With r²SCAN+rVV10, we obtain for the reaction O-H* + O-Mg(OH)* → (O)2Mg* + H2O (condensation; following O-H* + MgCp2 → O-Mg(C5H5)* + CpH and then O-Mg(C5H5)* + H2O → O-Mg(OH)* + CpH; the grafted Mg is bonded to two O and one OH of the surface) on hydroxylated m-HfO2(-111) with 2.3 terminal and 2.3 bridging OH per nm² (slab area 1.31 nm² per cell) (remark: charges from the smooth valence density) a Bader charge of the reacting Hf atom at the transition state of 2.65 e, a Bader charge of the reacting Mg atom at the transition state of 1.68 e and a Bader charge of the reacting H atom at the transition state of 0.63 e.
Calculations on the ligand transfer F* + Si(CH3)3(NMe2) → NMe2* + SiF(CH3)3, which hands NMe2 to a top Hf atom (originally bonded to 6 F) on (100)-oriented HfF4 surface (1.52 nm^2 surface supercell) with r²SCAN+rVV10 yield a Bader charge of the reacting Hf atom at the transition state of 2.86 e, a Bader charge of the reacting F atom at the transition state of -0.83 e, a Bader charge of the reacting Si atom at the transition state of 2.93 e and a Bader charge of the reacting N atom at the transition state of -1.26 e.